{"formula": "Sr3AuSn3 intermetallic", "sg": "P-1", "case": "neutral vacant Sn site (next to 1 Au and 1 Sn), 28-site supercell", "xc": "r²SCAN", "density of electronic states g(E) within roughly 0.4 eV on either side of the Fermi level [states/eV per atom]": 0.305}
{"formula": "silver zinc indium sulfide (AgZn3InS5)", "sg": "P1", "xc": "HSE", "calculated largest energy gap near the Fermi level [eV]": 2.400, "calculated E_gap (HOMO-LUMO) [eV]": 2.400}
{"formula": "Nb2MoRu intermetallic", "sg": "Fm-3m", "case": "Mo-site W, 1 out of 8", "xc": "r²SCAN", "density of electronic states g(E) within roughly 0.4 eV on either side of the Fermi level [states/eV per atom]": 0.456}
{"formula": "Ca4PdN2", "sg": "Cmcm", "case": "Sc substituting for Ca (4-fold site), 1 in 16", "xc": "HSE", "remark": "doubtful: it includes the strain energy of another functional's geometry", "ΔE_sub [eV]": -0.84}
{"formula": "HfAgZn intermetallic", "case": "(10-10)-cut slab, thickness ≈ 13 Å, indices referred to the ordered cell", "xc": "GGA-PBEsol", "unit cell dimension a [Å]": 2.954, "unit-cell parameter b [Å]": 7.744, "nearest-neighbor distance averaged over all atoms [Å]": 2.739, "thickness d from the bottommost to the topmost atom [Å]": 11.97}
{"formula": "Ta2AlRh5 intermetallic", "sg": "Fmm2", "case": "two dopants in close proximity", "xc": "r²SCAN", "closest separation of the Al atom pair [Å]": 2.825}
{"formula": "VNbCSn", "sg": "P-6m2", "xc": "SevenNet-l3i5 (machine-learned potential)", "B_0 [GPa]": 172}
{"formula": "copper nickel zinc telluride (Cu2NiZnTe4)", "sg": "I-42m", "case": "Cu-site Ag, 1 out of 8", "xc": "PET-OMat-S (machine-learned potential)", "ΔE_sub [eV]": 0.13}
{"formula": "SbS", "sg": "P-3m1", "case": "neutral Sb on the S site (site 3 of 3), 36-site supercell", "xc": "r2SCAN+D3(BJ)", "remark": "doubtful: the moment doesn't fit the electron count, so bands are partly filled on this k-mesh", "total spin moment m_s of the cell [Bohr magnetons]": 0.556, "highest spin magnetic moment among all atomic sites [Bohr magnetons]": 0.032}
{"formula": "mercury chromium fluoride (HgCrF6)", "sg": "R-3", "case": "neutral interstitial Ar, 32-site supercell", "xc": "GW (G0W0 from r2SCAN)", "calculated E_gap (HOMO-LUMO) [eV]": 2.623}
{"formula": "MgSc3Ru2", "sg": "P4/mmm", "xc": "vdW-DF2", "remark": "doubtful", "density of electronic states g(E) within roughly 0.2 eV on either side of the Fermi level [states/eV per atom]": 0.637}
{"formula": "Zr3InCN", "sg": "P-3m1", "case": "neutral Zr-on-In antisite, 36-atom cell", "xc": "r²SCAN", "average outward relaxation of the first-neighbor shell around the defect [Å]": -0.001, "maximum displacement of a host atom from its unrelaxed position [Å]": 0.044}
{"formula": "Pd8InSn2", "sg": "Immm", "case": "(001) surface, 6.1 Å film", "xc": "r²SCAN", "E_surf [J/m^2]": 1.42}
{"formula": "manganese iron germanide (MnFe14Ge)", "sg": "Cmmm", "case": "neutral vacant Fe site (site 3 of 6), 32-site supercell", "xc": "GGA-PBEsol", "density of electronic states g(E) within roughly 0.4 eV on either side of the Fermi level [states/eV per atom]": 1.017, "degree of spin polarisation around E_F [%]": 23.62, "total spin moment m_s of the cell [Bohr magnetons]": 58.75, "highest spin magnetic moment among all atomic sites [Bohr magnetons]": 2.278}
{"formula": "IrCo intermetallic", "sg": "R-3m", "case": "(10-11) facet, t_film = 6.8 Å", "xc": "HSE12", "remark": "doubtful: the cells may be in different spin or electronic states, so their differences needn't come from the stated change", "density of electronic states g(E) within roughly 0.2 eV on either side of the Fermi level [states/eV per atom]": 0.353, "degree of spin polarisation around E_F [%]": 13.37, "highest spin magnetic moment among all atomic sites [Bohr magnetons]": 2.290}
{"formula": "PtGeS", "sg": "Pca2_1", "case": "(100) facet, t_film = 5.9 Å", "xc": "MACE-MPA-0 (machine-learned potential)", "E_surf [J/m^2]": 0.51}